Within r²SCAN, an O vacancy whose neighbors include 2 N in place of 2 O, near the interface of a-Al₂O₃ on a-InGa₃Zn₂O₈ (0.7 Å deep in a-Al₂O₃, measured from interface 1) (remark: one site in one model; shallow levels aren't counted; includes a wider rearrangement of the stack) is found to have a thermodynamically stable charge state with EF at the valence band maximum of amorphous InGa₃Zn₂O₈ of 4 e and a stable charge state with the Fermi level at the conduction band minimum of a-InGa₃Zn₂O₈ of 0.00 e.
V_O with 2 added F near the a-HfO₂/a-InGa₃Zn₂O₈ interface (0.1 Å deep in a-HfO₂, measured from interface 2) was studied in HSE06 (remark: one site in one model; shallow levels aren't counted; includes a wider rearrangement of the stack), where its thermodynamically stable charge state with EF at the valence band maximum of amorphous InGa₃Zn₂O₈ equals 2 e and its stable charge state with the Fermi level at the conduction band minimum of a-InGa₃Zn₂O₈ equals 0.00 e.